Calculated properties

DFT-LDA run on Ga3AlP2As2 (space group Fmm2), +5.4% shear strain between [010] and [001] finished: calculated direct band gap = 1.055 eV